Computed values

## monoclinic Na$_{3}$Y$_{2}$ScSe$_{6}$ in C2/m
r2SCAN+rVV10 results
formation energy: -1.94 eV/atom

## orthorhombic ScNi$_{5}$Zn$_{7}$ in Imm2
r2SCAN meta-GGA results
formation energy: -0.28 eV/atom

## hexagonal Ag$_{2}$InGa$_{2}$ in P6$_{3}$/mmc
r2SCAN meta-GGA results
formation energy: 0.04 eV/atom

## Mg2TiPd3 in P4/mmm
r2SCAN meta-GGA results
formation energy: -0.65 eV/atom

## rhombohedral BiMg$_{2}$ScO$_{6}$ in R3
r2SCAN meta-GGA results
formation energy: -2.49 eV/atom

## orthorhombic YCrGeO$_{5}$ in Pbam
r2SCAN+U results
formation energy: -2.78 eV/atom

## Na6IrO6 in R-3
r2SCAN meta-GGA results
formation energy: -1.45 eV/atom

## tetragonal Cs$_{2}$CuMnBr$_{6}$ in P4/nmm
r2SCAN+U+rVV10 results
formation energy: -1.36 eV/atom